Simulation summary

At the r2SCAN+rVV10 with HSE06 band edges level, Nb(111) on top of cubic HfO2(111) (remark: this method failed a lab check: a barrier's change between two metals on one substrate) shows an electron barrier of 1.32 eV and a hole barrier of 4.11 eV.
According to HSE06 + SOC, a GaAs/Ga0.6875In0.3125As heterostructure, pseudomorphic on GaAs(110) has an electron barrier from the first layer into the second of -0.231 eV, a hole barrier from the first layer into the second of -0.173 eV, a theoretical first layer's gap of 1.304 eV and a theoretical second layer's gap of 0.901 eV.
According to r2SCAN with HSE06 band edges, Ni3Si on Ge(110) has an electron barrier of 0.58 eV and a hole barrier of 0.07 eV.
At the r2SCAN+rVV10 level, P63/mmc Ru(10-10) on I4/mmm PbF4(001) shows a shortest distance across of 1.92 Å and an interface dipole of -3.57 eV.
At the r2SCAN+rVV10 level, P63/mmc V2AlC(0001) on P63/mmc ScAl3C3(0001) shows a shortest distance across of 2.74 Å and an interface dipole of 2.51 eV.
According to r2SCAN with dielectric-dependent hybrid r2SCAN band edges, epitaxial Ba0.75Sr0.25O on Si(001), with 4 added O atoms (remark: this method failed its lab check) has a hole barrier of 1.50 eV and a photoemission threshold of 3.00 eV.
According to r2SCAN, Ga2AsSb(110) contacted by Hf3Si2 has an interface energy of 0.73 J/m².
At the HSE06 level, a cubic GaN(110)/BP(110) heterostructure shows a valence offset (film less substrate) of -2.06 eV.
At the r2SCAN+rVV10 level, ZnSiAs2(110) on a Mg2Si(110) substrate shows a work of separation of 1.28 J/m², a shortest distance across of 2.43 Å and an interface dipole of 0.73 eV.
At the r2SCAN+rVV10 with HSE06 band edges level, TiO(001) on top of Al6Ge5(11-20) (remark: this method failed a lab check: a barrier's change between two metals on one substrate) shows an electron barrier of 0.34 eV and a hole barrier of 0.47 eV.
At the r2SCAN+rVV10 with HSE06 band edges level, a GaAs(110)/CaPtF6(01-12) heterostructure shows a valence offset (film less substrate) of 3.93 eV and a conduction offset (film less substrate) of 0.59 eV.
At the r2SCAN+rVV10 level, P63/mmc C(0001) on P63mc CdS(0001)A (remark: this method failed a lab check: work of separation) shows a work of separation of 0.36 J/m².
At the r2SCAN+rVV10 level, CdZnTe2(001) [zincblende (100)] on a LaCuO2(01-12) substrate shows a work of separation of 0.73 J/m², a shortest distance across of 1.96 Å and an interface dipole of 1.40 eV.
At the r2SCAN+rVV10 with HSE06 band edges level, Pm-3m Ni3Si(100) on P42/mmc PtS(101) (remark: this method failed a lab check: a barrier's change between two metals on one substrate) shows an electron barrier of 0.59 eV and a hole barrier of 0.98 eV.
At the r2SCAN+rVV10 level, NiSi2(111) on a Cr2AlC(0001) substrate shows a work of separation of 4.10 J/m², a shortest distance across of 2.27 Å and a contact potential of -0.17 eV.
At the r2SCAN+rVV10 level, P6222 NbSi2(0001) on P-3m1 Ta2C(0001) shows a work of separation of 5.08 J/m², a shortest distance across of 2.54 Å and a contact potential of -1.04 eV.
Experiment gives AgInTe2 (I-42d) a band gap of 0.97 eV (chalcopyrite, 300 K). According to HSE06, AgInTe2 in I-42d has a theoretical band gap with spin-orbit coupling of 0.81 eV.
At the HSE06 level, Sc3Si5(11-20)/Si(001) interface with Ga substituted for Si (incorporated dose: 1.12x10^14 at/cm2) (remark: a lone dopant may differ; an idealized interface; the same calculation in r2SCAN failed its lab check) shows an electron barrier of 0.30 eV and a hole barrier of 0.85 eV.
At the r2SCAN with HSE06 band edges level, Si(100) contacted by Ti3AlC2 (remark: this method failed its lab check) shows an electron barrier of 0.25 eV and a hole barrier of 0.87 eV.
At the HSE06 level, interstitial oxygen at the interface of germanium grown on (001)-oriented Si0.25Ge0.75 (incorporated dose: 1.59x10^14 at/cm2) (remark: the alloy is an ordered stand-in) shows a segregation energy (from the interior of Si0.25Ge0.75) of 0.02 eV, a segregation energy (from the interior of Ge) of -1.80 eV, a partition energy (inside Ge less inside Si0.25Ge0.75) of 1.83 eV and a shift of the band offsets (Ge less Si0.25Ge0.75) of -0.06 eV.
At the r2SCAN level, Zr3Ti on amorphous HfO2 (remark: a learned potential made the glass; this method failed a lab check: effective work function on HfO₂) shows an effective work function of 3.558 eV.
According to r2SCAN with HSE06 band edges, AlGaN2(000-1) contacted by LaPt2 (remark: this method failed its lab check) has an electron barrier of 2.68 eV and a hole barrier of 1.50 eV.
According to r2SCAN+rVV10, LaCd(100) on a NbBO4(110) substrate has a shortest distance across of 2.22 Å and an interface dipole of -2.63 eV.
At the r2SCAN+rVV10 level, Ti2AlN(0001) on an As2Te3(100) substrate shows a shortest distance across of 2.47 Å and an interface dipole of 0.40 eV.
At the dielectric-dependent PBE0 level, the interface between amorphous AlN0.14O1.29 and single-layer MoS2 (remark: a learned potential made the glass; this method failed its lab check) shows a theoretical insulator gap of 6.480 eV.
According to r2SCAN+rVV10 with HSE06 band edges, the ZrSeS/HfSSe vdW heterojunction (remark: this method failed a lab check: barrier for holes) has a hole barrier from the lower sheet into the upper of 0.036 eV.
At the a dielectric-dependent hybrid + SOC level, a Pb0.5Ba0.5ZrO3/LaScO3 heterostructure, pseudomorphic on LaScO3(001) (remark: this method failed a lab check: barrier for electrons) shows an electron barrier from the first layer into the second of 1.606 eV.
At the r2SCAN+rVV10 with HSE06 band edges level, an orthorhombic SrZrO3(001)/Rh2S3(001) heterostructure shows a valence offset (film less substrate) of -2.41 eV and a conduction offset (film less substrate) of 1.75 eV.
At the r2SCAN level, the AlIn/amorphous ZrO2 interface (remark: a learned potential made the glass) shows a work function of the parted electrode of 4.092 eV and a unrelaxed work of separation of 1.459 J/m².
At the r2SCAN level, AlGaN2(10-10) contacted by TiS shows an interface energy of 1.54 J/m².
According to r2SCAN with HSE06 band edges, SiGe(100) contacted by IrSi has an electron barrier of 0.75 eV and a hole barrier of 0.28 eV.
According to HSE06 + SOC, an In0.1875Al0.6875Ga0.125N/GaN heterostructure, pseudomorphic on Mg0.3125Zn0.6875O(10−10) (remark: this method failed a lab check: barrier for holes) has a hole barrier from the first layer into the second of -0.336 eV.